Calculated properties

r2SCAN run on AlTiPd2 (P6_3/mmc), nonmagnetic calculation finished: heat of formation = -0.72 eV/atom